Computed values

With r2SCAN meta-GGA, we obtain for EuRhAs (P6_3/mmc, No. 194) a density of 8.46 g/cm³, an energy above competing phases of 36 meV/atom, a cohesive energy of 4.52 eV/atom and a states at Fermi level of 1.06 per eV per atom. With r2SCAN meta-GGA, we obtain for CoZr4N4 (P4/nmm, No. 129) a density of 7.32 g/cm³, a cohesive energy of 6.88 eV/atom and a states at Fermi level of 0.27 per eV per atom. With r2SCAN meta-GGA, we obtain for NaTaO2 (P6_3/mmc, No. 194) a density of 9.05 g/cm³ and a cohesive energy of 6.12 eV/atom. With r2SCAN meta-GGA, we obtain for barium lithium orthosilicate (I-42m, No. 121) a density of 4.09 g/cm³, an energy above competing phases of 51 meV/atom and a cohesive energy of 5.47 eV/atom. With GGA-PBE, we obtain for silicon dicarbodiimide (P-4n2, No. 118) a density of 1.27 g/cm³ and a cohesive energy of 6.08 eV/atom. With r2SCAN+U, we obtain for NiMnP2O7 (C2, No. 5) a density of 3.97 g/cm³. Calculations on SiO2 (I213) with r2SCAN meta-GGA yield a density of 1.79 g/cm³, an energy above competing phases of 161 meV/atom and a cohesive energy of 6.31 eV/atom. As measured, SiO2 (hexagonal quartz-like) has a density of 2.65 g/cm³. As measured, SiO2 (phase not stated) has a cohesive energy of 6.43 eV per atom (heats of formation). Calculations on TaWNi2B2 (P2_1/m, No. 11) with r2SCAN meta-GGA yield a density of 13.26 g/cm³, an energy above competing phases of 14 meV/atom, a cohesive energy of 6.79 eV/atom and a states at Fermi level of 0.50 per eV per atom.